Interstitial Br diffusion in cubic palladium [Fm-3m] (highest TS for 3D diffusion, Br coordination: 6 Pd, off-lattice host Pd) was studied in DFT-r2SCAN (remark: run without spin, though r2SCAN would give the crystal moments), where its minimum Br-Pd distance equals 2.22 Å, its off-centre distance of bromine from the closest ideal palladium site (vacated) equals 1.38 Å and its Br hop length equals 2.77 Å.